According to HISS, the BaAg2SiSe2Te2(100) surface (space group C2, No. 5) (d_slab = 7.3 Å) has a calculated smallest direct gap of 2.768 eV. According to DFT (r2SCAN), the Ag2HgGeTe4(100) surface (space group I-42m, No. 121) (d_slab = 15.8 Å) has a calculated smallest direct gap of 0.728 eV. According to SOGGA, a 2D sheet of Nb2Mo3S7Se3 (space group Cm, No. 8) (1 ML) has a calculated smallest direct gap of 0.286 eV. According to HISS, melilite-type Be2Y2SiO7 has a calculated smallest direct gap of 7.944 eV. At the hybrid DFT (HSE06) level, the InAlBP3(11-20) surface (space group P3m1, No. 156) (d_slab = 3.7 Å) shows a calculated smallest direct gap of 2.268 eV. According to r2SCAN+D3(BJ), Cd3ZnS3Se (space group Cm, No. 8) has a calculated smallest direct gap of 1.422 eV. At the HISS level, the (001) surface of ZrSnO4 (space group C2/c) (7.6 Å film) shows a calculated smallest direct gap of 5.007 eV. At the r2SCAN+SOC level, the YMoN3(100) surface (space group Ama2, No. 40) (d_slab = 3.7 Å) shows a calculated smallest direct gap of 1.712 eV.